Simulation summary

[LDA on PBEsol geometries] trinickel aluminide in Pm-3m, randomly distributed Ni_Al substitutional defects, defect site fraction 12.0/100 overall, 48% on Al sites, spin-polarized with FM initial guess (remark: any ferromagnetism of this host is weak, and may not be real): mean absolute local magnetic moment = 0.29 μ_B, highest absolute value of the atom-resolved magnetic moments mi = 0.56 μ_B
[r²SCAN on PBEsol geometries] cobalt monosilicide in P2_13, carbon atoms inserted at random interstitial positions, concentration of 3.1 per 100 lattice sites, magnetic moments initialized parallel (remark: the interstitials may not be on their most stable site; this functional tends to overestimate metals' moments): mean absolute local magnetic moment = 0.01 μ_B, highest absolute value of the atom-resolved magnetic moments mi = 0.50 μ_B